Simulation summary

[hybrid DFT (HSE06)] Ga4Sc2La(010) (Immm, orthorhombic), 8.3 Å film: DOS near E_F (about ±0.2 eV) = 0.668 states/eV per atom
[r2SCAN+SOC] AlAg2 (P4/nmm, tetragonal) (remark: doubtful): DOS near E_F (about ±0.2 eV) = 0.291 states/eV per atom
[DFT (r2SCAN)] Ru2Ti3(101) (P4/mmm, tetragonal), 9.0 Å film: DOS near E_F (about ±0.2 eV) = 0.743 states/eV per atom
[hybrid DFT (HSE06)] In4RhIr3(100) (I4/mmm, tetragonal), 9.1 Å film: DOS near E_F (about ±0.2 eV) = 0.336 states/eV per atom
[DFT (r2SCAN)] Ni2Co2Ru (C2/m, monoclinic): DOS near E_F (about ±0.2 eV) = 1.066 states/eV per atom, spin polarization P close to the Fermi level = -44.09 %, largest atomic spin magnetic moment = 1.954 μ_B
[hybrid DFT (HSE06)] RhFeTi4(101) (P4/mmm, tetragonal), 8.6 Å film: DOS near E_F (about ±0.2 eV) = 0.509 states/eV per atom
[r2SCAN+SOC] GaAuZr(11-20) (P63mc, hexagonal), 6.5 Å film: DOS near E_F (about ±0.2 eV) = 0.898 states/eV per atom
[DFT (r2SCAN)] W4Ta2Ti(001) (C2/m, monoclinic), 7.1 Å film: DOS near E_F (about ±0.2 eV) = 0.913 states/eV per atom
[DFT-PBEsol] ordered FeGa0.2Al0.8 (P4/mmm, tetragonal): DOS near E_F (about ±0.2 eV) = 1.067 states/eV per atom, spin polarization P close to the Fermi level = -72.27 %, G_Hill = 106.9 GPa, Young's modulus (Voigt–Reuss–Hill average) = 270.4 GPa, C11 = 275.8 GPa, C12 = 147.6 GPa
[DFT (r2SCAN)] BiAu4Pd5(110) (P4/mmm, tetragonal), 4.7 Å film: DOS near E_F (about ±0.2 eV) = 0.594 states/eV per atom
[hybrid DFT (HSE06)] Zn2Cu2MgSr(11-20) (P-3m1, trigonal), 6.4 Å film (remark: doubtful): DOS near E_F (about ±0.2 eV) = 0.411 states/eV per atom
[r2SCAN+rVV10+SOC] MoTaSe4 (Pmma, orthorhombic), isolated sheet, 4 layers: DOS near E_F (about ±0.2 eV) = 0.510 states/eV per atom
[WC] BaCo2N2, (101) film, about 8 Å thick (on the ordered crystal's own axes): DOS near E_F (about ±0.2 eV) = 0.501 states/eV per atom
[DFT (LDA)] VHf2C3(10-10) (P-3m1, trigonal), 5.5 Å film: DOS near E_F (about ±0.2 eV) = 0.315 states/eV per atom
[hybrid DFT (HSE06)] AgVZr(101) (P4/nmm, tetragonal), 11.8 Å film: DOS near E_F (about ±0.2 eV) = 0.691 states/eV per atom
[r2SCAN+SOC] PtPd3Ag2 (P21/m), (100) surface, 7.9 Å film: DOS near E_F (about ±0.2 eV) = 0.991 states/eV per atom
[HSE12] NiNbB2(001) (Pnma, orthorhombic), 4.1 Å film: DOS near E_F (about ±0.2 eV) = 0.374 states/eV per atom
[DFT (r2SCAN)] Heusler AlTiZr2(110), 9.5 Å film: DOS near E_F (about ±0.2 eV) = 0.603 states/eV per atom, spin polarization P close to the Fermi level = -5.02 %, largest atomic spin magnetic moment = 1.567 μ_B
[DFT-PBEsol] AlCa2Si, slab cut parallel to the (010) plane, about 11 Å thick (on the ordered crystal's own axes), with Sr for the outermost Ca: DOS near E_F (about ±0.2 eV) = 0.519 states/eV per atom
[r2SCAN+SOC] Ta4NbC4 (I4/m), (001) surface, 6.7 Å film (remark: doubtful): DOS near E_F (about ±0.2 eV) = 0.364 states/eV per atom
[DFT (r2SCAN)] Cu2Co5(100) (Immm, orthorhombic), 6.2 Å film: DOS near E_F (about ±0.2 eV) = 0.695 states/eV per atom, largest atomic spin magnetic moment = 2.112 μ_B
[r2SCAN+rVV10] AlCrTiC(11-20) (P-6m2, hexagonal), 5.8 Å film: DOS near E_F (about ±0.2 eV) = 0.546 states/eV per atom
[DFT (r2SCAN)] Mo3W6Nb2(110) (C2/m, monoclinic), 4.4 Å film: DOS near E_F (about ±0.2 eV) = 0.955 states/eV per atom
[hybrid DFT (HSE06)] ZrNb2VN4 (Imm2), (100) surface, 4.5 Å film: DOS near E_F (about ±0.2 eV) = 0.503 states/eV per atom